First-principles data

the transition state in the aqueous cleavage of the Zn-S bond of Zn(OH)(H2O)2-SH (a cluster model of ZnS) by acid hydrolysis with H3O⁺, 3 further explicit waters, etchant at 1 mol/L, hydrolysis; at this point: Zn-S breaks by B3LYP-D4/C-PCM => r(Zn–S_leaving) 3.329 angstrom, abs(ν_imag) 70 cm^-1